First-principles data

Formula; Space group; Method; Remark; Result
CuCrO₄; Cmcm; r2SCAN+U; -; "largest atomic moment 0.68 μB; magnetisation 0.00 T; lead of parallel spins over the best other order -6.3 meV per magnetic atom"
Sc₄₆Ta₁₅Al₄₇; Fm-3m; DFT (r2SCAN); the magnetic order is undecided; "largest atomic moment 0.21 μB; magnetisation 0.01 T; size of the spin polarisation at Fermi level 14 %"
CdMn₃Se₄; Pmma; hybrid DFT (HSE06); -; "largest atomic moment 4.49 μB; magnetisation 0.00 T; lead of parallel spins over the best other order -89 meV per magnetic atom"
Fe₂ScMoO₆; R3; r2SCAN+U; -; "largest atomic moment 3.94 μB; magnetisation 0.00 T; lead of parallel spins over the best other order -163 meV per magnetic atom"